Calculated properties

When a t-HfO2 (110) slab in vacuum (P42/nmc, 6 cation layers) (indexed on a 3.6 × 3.6 × 5.2 Å cell, with 2 HF taken up on each face per 26 Å² cell) is calculated with LDA on r²SCAN+rVV10 geometries (remark: not checked against measurements; it may have no barrier to the lower form; the bare film was held to its symmetry; only metastable), the energy change from the bare film (per HF taken up, negative if favorable) is -2.853 eV.
We ran DFT-HSE06 on a Si atom (bonded to 4 O at 1.61 to 1.65 Å; 2.5 Å into the amorphous SiO2 from the Si/SiO2 interface at the channel's lower face) in a stack of ZrO2/SiO2 gate stack on Si(001) (remark: one small model of the interface) and found that its intrinsic-atomic-orbital (IAO) charge of Si (ground state) is 1.80 e.
We ran r²SCAN-D4/SMD//B3LYP-D4 on NH3-assisted hydrolysis of the Si–N bond in the silicon nitride cluster model Si(NH2)3-NH2 in aqueous solution (3 further explicit waters, etchant at 1 mol/L, associative path) (remark: this method missed its lab check; the change with temperature is unreliable; ωB97M-V's Si-N barriers are far below those from measured etch rates) and found that its log10 of the Eyring rate per bond in s⁻¹ (80 °C, 1 mol/L of etchant) is 3.4.
We ran RPBE//rev-vdW-DF2 on the dissociation of adsorbed CH3CCHCCH3 into adsorbed CH3CCHCCH2 and H on the Al/Rh-terminated RhAl(110) surface and found that its activation barrier from the adsorbed reactant is 0.79 eV.
When the gas-phase dissociative ionization e⁻ + GaHEt → GaH + C2H5⁺ + 2 e⁻ is calculated with CCSD(T)//ωB97X-D3(BJ) (remark: not checked against measurements), the thermochemical threshold energy at 0 K is 9.33 eV.
When iPrOH adsorbed on Si0.5Ge0.5(100), with OH on each dimer's Si and H on its Ge, on alternate sides of the row (coverage 0.82 per nm², intact) is calculated with r²SCAN+rVV10 (remark: one random arrangement of the alloy), the deformation energy of the surface is 0.05 eV, the deformation energy of the adsorbate is 0.02 eV, the interaction energy of the deformed adsorbate and surface is -0.86 eV and the nonlocal dispersion term of the adsorption energy is -0.21 eV.
We ran RPBE on cobalt at a Σ5 coincidence-site-lattice symmetric tilt boundary in fcc Rh, (210) plane and [001] tilt axis (1.24 solute atoms per nm²) (remark: the same calculation in r2SCAN missed its lab check) and found that its segregation energy from its most stable site in bulk Rh (negative if bound) (most stable site) is -0.21 eV.
We ran RPBE//rev-vdW-DF2 on Ti(cyclo[CCHCHCHCHCH]) adsorbed on Si-terminated C49-TiSi2(021) (axes a < c < b) (remark: the same calculation in rev-vdW-DF2 missed its lab check) and found that its formation energy (against Ti(s), CH4(g) and H2(g)) is 6.20 eV.